formula & symmetry & method & result \\
\hline
Li2IBr & P4/mmm & GW (G₀W₀@PBE) & calculated smallest direct gap 6.234 eV \\
PtNiGe & Pm & PET-OMat-S (machine-learned potential) & formation enthalpy -0.30 eV atom⁻¹ \\